pristine GaN(10-10), ordered monolayer of the carboxylic acid C7H6O2 (R-COOH → RCOO* + H*, R = phenyl, H* on a surface anion), 2.43 molecules/nm², 2 per cell by rev-vdW-DF2 (remark: this kind of calculation missed its lab check; such tilts were far too large) => average chain tilt angle with respect to the surface normal 49 °